Computed values

CoPtNi3Al5 [P4mm, #99], P4mm order with 9% unlike pairs by MACE-MPA-0 (machine-learned potential) → energy measured from that of the P4mm ordering with an unlike-pair fraction of 18% 2.020 meV/atom